We ran r2SCAN-D4/SMD//B3LYP-D4 with 12 explicit outer waters on the acid–base equilibrium [ScCl(H₂O)₅]²⁺ ⇌ H⁺ + [ScCl(OH)(H₂O)₄]⁺ in aqueous medium (remark: the same calculation in ωB97M-V/SMD missed its lab check; the method's mean absolute error on like measurements is 2.6 log units) and found that its acid ionization constant (pK_a) at 25 °C is 1.7.
We ran ωB97M-V/SMD//B3LYP-D4 with no outer waters and a literature proton hydration energy on the reaction [Ca(C₆H₅O₂)(H₂O)₅]⁺ + H₂O = [Ca(C₆H₄O₂)(H₂O)₆] + H⁺ in water (ligand, in any protonation state: catecholate) (remark: this method missed its lab check; the method's mean absolute error on like measurements is 4.1 log units) and found that its acid ionization constant (pK_a) at 25 °C is 13.2 and its standard Gibbs free energy change for the reaction at 25 °C is 75.3 kJ/mol.
We ran LC-ωPBE-D3(BJ)/SMD//B3LYP-D4 with no outer waters and a literature proton hydration energy on the ionization equilibrium [Cr(C₄H₄O₆)(H₂O)₄]⁺ ⇌ H⁺ + [Cr(C₄H₃O₆)(H₂O)₃] + H₂O in aqueous media (ligand, in any protonation state: L-tartrate) (remark: the same calculation in ωB97M-V/SMD missed its lab check; the method's mean absolute error on like measurements is 4.1 log units) and found that its acid ionization constant (pK_a) at 25 °C is -1.8.
We ran r2SCAN-D4/SMD//B3LYP-D4 with no outer waters and a literature proton hydration energy on [Cr(C₂H₈NO)(OH)(H₂O)₄]³⁺(aq) ⇌ [Cr(C₂H₆NO)(H₂O)₄]²⁺(aq) + H₂O(aq) + H⁺(aq) (ligand, in any protonation state: ethanolamine) (remark: the same calculation in ωB97M-V/SMD missed its lab check; the method's mean absolute error on like measurements is 4.0 log units) and found that its acid ionization constant (pK_a) at 25 °C is -3.0.
When the aqueous-phase conversion of [GeCl(H₂O)₂]⁺ to [GeCl(OH)(H₂O)] with release of H⁺ is calculated with PBE0-D3(BJ)/SMD//B3LYP-D4 with 12 explicit outer waters (remark: the same calculation in ωB97M-V/SMD missed its lab check; the method's mean absolute error on like measurements is 2.2 log units), the acid ionization constant (pK_a) at 25 °C is 1.2.
We ran PBE0-D3(BJ)/SMD//B3LYP-D4 with no outer waters and a literature proton hydration energy on the aqueous equilibrium [Fe(C3H2O4)(H2O)4] ⇌ [Fe(C3H2O4)(OH)(H2O)2]⁻ + H2O + H⁺ (ligand, in any protonation state: malonate) (remark: the same calculation in ωB97M-V/SMD missed its lab check; the method's mean absolute error on like measurements is 4.1 log units) and found that its acid ionization constant (pK_a) at 25 °C is 10.3.
When aqueous dissociation ([La(C₂H₄NO₂)(H₂O)₈]^2+ = [La(C₂H₄NO₂)(OH)(H₂O)₆]^+ + H₂O + H^+) (ligand, in any protonation state: glycinate) is calculated with PBE0-D3(BJ)/SMD//B3LYP-D4 with 12 explicit outer waters (remark: the same calculation in ωB97M-V/SMD missed its lab check; the method's mean absolute error on like measurements is 2.2 log units), the acid ionization constant (pK_a) at 25 °C is 7.2.
When the reaction [BaF(H₂O)₇]⁺ ⇌ [BaF(OH)(H₂O)₄] + 2 H₂O + H⁺ in aqueous solution is calculated with LC-ωPBE-D3(BJ)/SMD//B3LYP-D4 with no outer waters and a literature proton hydration energy (remark: the same calculation in ωB97M-V/SMD missed its lab check; the method's mean absolute error on like measurements is 4.1 log units), the acid ionization constant (pK_a) at 25 °C is 17.5.
When the aqueous equilibrium [WO2(C2H3O2)(OH)(H2O)2] ⇌ [WO2(C2H3O2)(OH)2(H2O)]⁻ + H⁺ (ligand, in any protonation state: acetate) is calculated with r2SCAN-D4/SMD//B3LYP-D4 with 12 explicit outer waters (remark: the same calculation in ωB97M-V/SMD missed its lab check; the method's mean absolute error on like measurements is 2.6 log units), the acid ionization constant (pK_a) at 25 °C is 2.8.
When the formation of the [Au(CH₂N₅)(OH)]⁻ anion by H⁺ release from aqueous [Au(CH₂N₅)(H₂O)] (ligand, in any protonation state: 5-aminotetrazolate) is calculated with PBE0-D3(BJ)/SMD//B3LYP-D4 with no outer waters and a literature proton hydration energy (remark: the same calculation in ωB97M-V/SMD missed its lab check; the method's mean absolute error on like measurements is 4.1 log units), the acid ionization constant (pK_a) at 25 °C is 5.7.
We ran PBE0-D3(BJ)/SMD//B3LYP-D4 with 12 explicit outer waters on the aqueous equilibrium [Ru(SO4)2(H2O)4]⁻ ⇌ [Ru(SO4)2(OH)(H2O)3]²⁻ + H⁺ (ligand, in any protonation state: sulfate) (remark: the same calculation in ωB97M-V/SMD missed its lab check; the method's mean absolute error on like measurements is 2.2 log units) and found that its acid ionization constant (pK_a) at 25 °C is 5.9.
We ran PBE0-D3(BJ)/SMD//B3LYP-D4 with no outer waters and a literature proton hydration energy on the formation of the [Ta(H₃SiO₄)₂(OH)₄]⁻ anion by H⁺ release from aqueous [Ta(H₃SiO₄)₂(OH)₃(H₂O)] (ligand, in any protonation state: silicate) (remark: the same calculation in ωB97M-V/SMD missed its lab check; the method's mean absolute error on like measurements is 4.1 log units) and found that its acid ionization constant (pK_a) at 25 °C is 4.1.
When the aqueous equilibrium [Sc(HSO4)(H2O)6]²⁺ ⇌ [Sc(SO4)(H2O)5]⁺ + H2O + H⁺ (ligand, in any protonation state: sulfate) is calculated with ωB97M-V/C-PCM//B3LYP-D4 with no outer waters and a literature proton hydration energy (remark: the same calculation in ωB97M-V/SMD missed its lab check), the acid ionization constant (pK_a) at 25 °C is -14.9.
We ran LC-ωPBE-D3(BJ)/SMD//B3LYP-D4 with no outer waters and a literature proton hydration energy on the reaction [Ce(H₂PO₄)₂(H₂O)₆]⁺ ⇌ [Ce(HPO₄)(H₂PO₄)(H₂O)₄] + 2 H₂O + H⁺ in aqueous solution (ligand, in any protonation state: phosphate) (remark: the same calculation in ωB97M-V/SMD missed its lab check; the method's mean absolute error on like measurements is 4.1 log units) and found that its acid ionization constant (pK_a) at 25 °C is 3.6.
We ran ωB97M-V/SMD//B3LYP-D4 with no outer waters and a literature proton hydration energy on the ionization equilibrium [Ca(C₅H₇O₂)(H₂O)₅]⁺ ⇌ H⁺ + [Ca(C₅H₇O₂)(OH)(H₂O)₃] + H₂O in aqueous media (ligand, in any protonation state: acetylacetonate) (remark: this method missed its lab check; the method's mean absolute error on like measurements is 4.1 log units) and found that its acid ionization constant (pK_a) at 25 °C is 14.5 and its standard Gibbs free energy change for the reaction at 25 °C is 82.6 kJ/mol.
When the acid–base equilibrium [Zr(C₆H₆O₇)(H₂O)₅]²⁺ ⇌ H⁺ + [Zr(C₆H₅O₇)(H₂O)₅]⁺ in aqueous medium (ligand, in any protonation state: citrate) is calculated with ωB97M-V/SMD//B3LYP-D4 with no outer waters and a literature proton hydration energy (remark: this method missed its lab check; the method's mean absolute error on like measurements is 4.1 log units), the acid ionization constant (pK_a) at 25 °C is -4.5 and the standard Gibbs free energy change for the reaction at 25 °C is -25.8 kJ/mol.